DFT results

B1 TiC, Re_Ti, 1/16 substitution / r2SCAN meta-GGA / cell parameter a 4.321 Å / mean distance between the dopant and its 6 nearest neighbours 2.144 Å / lattice volume change on a per-atom basis -0.479 %
Zr₃GeO₈ [I4̄2m], Mg_Ge, 1/4 substitution / r2SCAN+D3(BJ) / net spin magnetisation per cell 2 μ_B / highest spin moment of any atom 0.112 μ_B
AgAl5 [P3m1], In substituting for Al (site 6 of 10), 1 in 40 / r2SCAN meta-GGA / substitution energy E_sub 0.85 eV
Sr₃CuPtO₆ [C2/c], Nb_Pt, 1/4 substitution / r2SCAN+rVV10 (remark: not the ground state; doubtful: it includes the strain energy of another functional's geometry) / substitution energy E_sub -6.74 eV